DFT results

Crystal  Symmetry  Case  Method  Remark  Result
Ni₃AgCu₄  Pmm2, No. 25  -  r2SCAN meta-GGA  -  density of states within about 0.4 eV of the Fermi level 0.793 states/eV per atom; spin polarisation near the Fermi level -45.22 %; largest spin moment on one atom 0.527 μB
NpAs₂  P4/nmm, No. 129  neutral vacancy on the arsenic sublattice (8-fold site), supercell of 24 atoms  HSE06 hybrid DFT  -  density of states within about 0.4 eV of the Fermi level 0.294 states/eV per atom; spin polarisation near the Fermi level 14.33 %; net spin moment of the cell 24.38 μB; largest spin moment on one atom 2.974 μB
ZrPdAs  P31m, No. 157  bismuth at the arsenic position (next to 3 Pd and 6 Zr), sublattice concentration 1/9  HSE06 hybrid DFT  doubtful: the average over energy may be far from the value at the Fermi level itself, and can even change the other way  density of states within about 0.4 eV of the Fermi level 0.497 states/eV per atom
BaRh₃B₂  P6/mmm, No. 191  iron at the rhodium position, sublattice concentration 1/18  r2SCAN meta-GGA  -  density of states within about 0.4 eV of the Fermi level 0.282 states/eV per atom
ZrNbCN  P4mm  Hf substituting for Nb (next to 1 C and 5 N), 25% Hf  BEEF-vdW  -  density of states within about 0.4 eV of the Fermi level 0.341 states/eV per atom
Ta2NbCN2  Cm  neutral N vacancy (next to 4 Nb and 2 Ta), 36-atom cell  HSE06 hybrid DFT  -  density of states within about 0.4 eV of the Fermi level 0.334 states/eV per atom
Ca₂MgZnBi₄  C2, No. 5  gold at the zinc position, sublattice concentration 1/4  DFT (PBEsol)  -  density of states within about 0.4 eV of the Fermi level 0.258 states/eV per atom
Lu₅Si₃  P6₃/mcm, No. 193  neutral vacancy on the lutetium sublattice (8-fold site), supercell of 32 atoms  HSEsol  -  density of states within about 0.4 eV of the Fermi level 0.322 states/eV per atom
Ni6ZnSn  P-6m2  Co substituting for Ni (site 2 of 2), 1 in 18  DFT (PBEsol)  -  density of states within about 0.4 eV of the Fermi level 1.094 states/eV per atom; spin polarisation near the Fermi level -25.55 %; largest spin moment on one atom 1.364 μB
Ca₁₀LiIn  P1̄, No. 2  -  HISS  doubtful  density of states within about 0.4 eV of the Fermi level 0.770 states/eV per atom
BaRuCoO₅  C2/c, No. 15  -  WC  doubtful  density of states within about 0.4 eV of the Fermi level 0.552 states/eV per atom; spin polarisation near the Fermi level -21.24 %; largest spin moment on one atom 2.349 μB
Sc4GeC2Bi  P-6m2  neutral Sc vacancy (site 2 of 2), 32-atom cell  r2SCAN meta-GGA  -  density of states within about 0.4 eV of the Fermi level 0.301 states/eV per atom